Simulation summary

YMnGe in P4/nmm, (001) surface, 14.3 Å film; DFT (PBEsol); mean NN distance 2.613 Å; slab thickness between the outermost nuclei 11.69 Å; shortest interatomic distance 2.471 Å